Calculated properties

According to PBEsol, yuanjiangite (AuSn) (at a pressure of 2 GPa) has a change in volume of -2.078 %.
At the PBEsol level, NbSiAs in P4/nmm (at a pressure of 4 GPa) shows a change in volume of -2.264 %.
At the PBEsol level, shandite-type Ni3Sn2S2 in R-3m (at 2.5 GPa) shows a change in volume of -2.658 %.
According to PBEsol, low cristobalite (silica) (at a pressure of 1.5 GPa) has a change in volume of -9.780 %.
At the PBEsol level, Ti2CS in P63/mmc (at 10 GPa) shows a change in volume of -4.529 %.
According to PBEsol, rhombohedral Al4C3 in R-3m (at 15 GPa) has a change in volume of -7.503 %.
According to r²SCAN, CaZn2Sb2 in P-3m1 (at a pressure of 6 GPa) has a change in volume of -9.221 %.
According to PBEsol, NiAs-type SnCu in P63/mmc (at a pressure of 6 GPa) has a change in volume of -5.490 %.
According to PBEsol, nickeline (nickel arsenide) in P63/mmc (at a pressure of 4 GPa) has a change in volume of -2.406 %.
At the PBEsol level, anti-CdCl2-type Cs2O in R-3m (at 3 GPa) shows a change in volume of -17.15 %.
At the PBEsol level, hexagonal close-packed zirconium (at a pressure of 4.5 GPa) shows a change in volume of -4.242 %.
At the PBEsol level, α-titanium (at a pressure of 9 GPa) shows a change in volume of -6.479 %.
At the PBEsol level, anti-CdI2-type tantalum hemicarbide (at a pressure of 6 GPa) shows a change in volume of -2.075 %.
According to PBEsol, CaC2-type lanthanum dicarbide (at a pressure of 8 GPa) has a change in volume of -6.717 %.
According to PBEsol, B2PSb in P-4m2 (at 2 GPa) has a change in volume of -1.462 %.
At the r²SCAN level, LaAuGe in P63mc (at a pressure of 0.5 GPa) shows a change in volume of -0.617 %.
At the PBEsol level, ordered ZnSe0.5Te0.5 in P-4m2 (at a pressure of 6 GPa) shows a change in volume of -8.276 %.
According to PBEsol, LiScS2 in R-3m (at a pressure of 4 GPa) has a change in volume of -5.699 %.
At the PBEsol level, iridium oxide in P42/mnm (at a pressure of 1.5 GPa) shows a change in volume of -0.506 %.
At the PBEsol level, 2H-silicon (at a pressure of 2 GPa) shows a change in volume of -2.019 %.
According to PBEsol, AlBP2 in P-4m2 (at 15 GPa) has a change in volume of -10.06 %.
According to PBE+D3(BJ), beta-zirconium nitride chloride (at a pressure of 3 GPa) has a change in volume of -5.106 %.
According to PBEsol, AlB2-type yttrium diboride (at a pressure of 12 GPa) has a change in volume of -5.990 %.
According to PBEsol, lanthanum aluminum germanide in I41md (at a pressure of 1.5 GPa) has a change in volume of -1.829 %.